Calculated properties

Within r2SCAN+U, Ti3LaO6 [P21/c] is found to have a density of 5.20 g/cm3 and an energy relative to the most stable decomposition products of 20 meV/atom.
ZnMn3N [P21/m] was studied in r²SCAN, where its density equals 6.57 g/cm3, its energy of cohesion equals 3.52 eV/atom and its DOS at the Fermi level equals 0.567 per eV per atom.